Calculated properties

When ScZn2 in P-62m is calculated with PBEsol, the softest optical mode frequency at q = 0 (negative if unstable) is 113.5 cm-1. When RbCdBiF6 in P312, #149 is calculated with PBEsol, the V/N is 21 Å^3/atom. We ran HSE12s on Sn2SiGe3 in Cm, #8 and found that its theoretical E_gap is 0.4 eV. We ran PBEsol on SrCa2Zr3N6 in C2/m and found that its K_0 is 170 GPa. When HgPbS2 in P-4m2, #115 is calculated with N12 (remark: doubtful), the average high-frequency dielectric constant is 7.548 and the n_∞ (orientational average) is 2.747. As measured, unstrained Ti2O (anti-CdI2 type, P-3m1) has a = 2.959 Å (298 K). As measured, unstrained Ti2O (hexagonal, P-3m1) has a density of 5 g/cm³ (X-ray density). When anti-CdI2-type Ti2O in P-3m1 (+1% uniaxial strain along [1-100]) is calculated with r2SCAN, the a-axis lattice constant is 2.973 Å, the lattice constant c is 4.798 Å, the mass density is 5.082 g/cc, the mean nearest-neighbour (NN) spacing is 2.137 Å, the minimum first-shell distance around Ti is 2.137 Å and the maximum first-shell bond length around titanium is 2.150 Å. We ran HSE06 on TiTa3Si2 in Fmm2 and found that its V/N is 16 Å^3/atom. When Sn3SSe3Te2 in P3m1 is calculated with rev-vdW-DF2, the V/N is 28 Å^3/atom. We ran PBEsol on IrPdCuGa in F-43m, #216 (biaxial ε_∥ = +2%, (001) plane) and found that its V/N is 13 Å^3/atom. We ran AM05 on D019 MoIr3 (remark: doubtful) and found that its electronic DOS in a window of about ±0.2 eV centered on the Fermi energy is 0.640 states/eV per atom. In the lab, MnRh (tetragonal CuAu (L1_0) type, P4/mmm) shows an ordered moment of 2.3 μB (for Mn, 77 K, neutron diffraction). We ran PBEsol+SOC on MnRh in Pm-3m, #221 and found that its electronic DOS in a window of about ±0.2 eV centered on the Fermi energy is 0.794 states/eV per atom, its maximum site-projected spin moment is 3.442 μ_B and its maximum absolute local orbital moment is 0.025 μ_B. When In2Al3GaAs4P2 in Cm, #8 is calculated with r2SCAN, the directionally averaged hole effective mass (harmonic mean) is 0.217 m_0 and the alloy formation enthalpy from the P3m1 parent compounds InAl2As2P and InGa2As2P is -2.387 meV atom⁻¹. When Mg2Zn3S4Te in R3m, #160 (biaxial ε_∥ = +0.75%, (0001) plane) is calculated with HSE06, the theoretical E_gap is 1.2 eV. When Cu5Ni in P4/mmm, #123 is calculated with HSE06, the theoretical E_gap is 0.0 eV. We ran mBEEF on Rb2LuScS4 in P2/m, #10 and found that its directionally averaged hole effective mass (harmonic mean) is 0.582 m_0. When LaFeMoC2 in I-4m2 is calculated with r2SCAN (remark: doubtful), the highest phonon frequency at q = 0 for the cell used in the calculation is 574.1 cm-1. When AuZn in P-6m2, #187 (fixed AuAl cell) is calculated with r2SCAN+rVV10 (remark: doubtful), the Fermi-surface average of v_F is 10.03 10⁵ m/s. When Y2AgSn in Fm-3m, #225 is calculated with HSE06 (remark: doubtful: it includes the strain energy of another functional's geometry), the E_form is -0.6 eV atom⁻¹. When ZnNi5V4O16 in C2/m, #12 is calculated with HSE06, the magnetic moment is 0.4 μ_B/atom. In the lab, GaS (hexagonal, P63/mmc) shows a formation enthalpy of -209.2 kJ/mol (298 K). We ran RPA@r2SCAN on gallium monosulfide (GaS) in P6_3/mmc, #194 and found that its E_form is -0.5 eV atom⁻¹. When Nb5In in P4/mmm, #123 is calculated with PBEsol, the elastic constant C33 is 233.7 GPa, the elastic constant C44 is 39.87 GPa, the free-carrier plasma energy averaged over all directions is 4.618 eV, the intraband plasma energy for polarisation parallel to the basal plane is 5.033 eV, the c-axis unscreened plasma energy is 3.651 eV and the orientationally averaged ρλ figure of merit is 10.80 10⁻¹⁶ Ω m². We ran r2SCAN on Cd3SnTe4 in R-3m, #166 and found that its V/N is 29 Å^3/atom. We ran PET-OMat-S (machine-learned potential) on YAlN2 in P3m1, #156 and found that its V/N is 14 Å^3/atom. We ran DSH on YOCl in R-3m and found that its theoretical minimum direct band gap is 8.094 eV.